orthorhombic Rb₂MgTlSb₂ (Ibam)
functional: r²SCAN+rVV10
interband ε_2 at 3 eV: 11
interband ε_2 at 5 eV: 5.8

monoclinic Cu₂AsPO₇ (Cm)
functional: r²SCAN+U
V_zz(Cu): -19.3 ×10²¹ V/m²
Cu-site field-gradient asymmetry parameter: 0.51
Cu NQCC (absolute value): 103 MHz
highest nuclear quadrupole resonance frequency of copper: 53.7 MHz
V_zz(As): 16.1 ×10²¹ V/m²
As-site field-gradient asymmetry parameter: 0.10